According to HSE06, Cs₂HfS₄ (Pbca, orthorhombic) has a computed direct band gap of 3.17 eV.
At the HSE06 level, MgNiTi₃SnO₁₀ (P1̄, triclinic) shows a computed direct band gap of 4.01 eV, a density ρ of 4.88 g/cm^3 and a ΔE vs. competing phases of 46 meV per atom.
At the HSE06 level, chalcopyrite BeSnP₂ shows a computed direct band gap of 1.74 eV and a computed Eg (with SOC) of 1.59 eV.
According to HSE06+D3, Ge₂P₂Se₆ (R3̄, rhombohedral) has a computed direct band gap of 1.57 eV and a density ρ of 4.77 g/cm^3. When Ge2P2Se6 (amorphous) is measured, the density is 3.9 g/cm³ (glass).